[optB88-vdW] BaCaZnP2 (Cmc2_1): electron effective mass m* = 0.31 m0
[MS-B86bl] RbAlS2 (C2), neutral S_{i} defect, 32-atom host supercell, chemical potentials taken from the elemental phases (remark: doubtful: it includes the strain energy of another functional's geometry): formation energy = 0.26 eV
[r2SCAN] RaI4 (P-1), Te_{I} defect (site 2 of 4), 1 of 24 replaced: total magnetization of the cell = 1 μ_B, largest local spin magnetic moment μ_spin = 0.490 μ_B
[PBEsol] Ta3MoSi2C6 (P3m1), B_{C} defect (site 5 of 6), 1 of 24 replaced: DOS within ~0.4 eV of EF = 0.384 states/eV per atom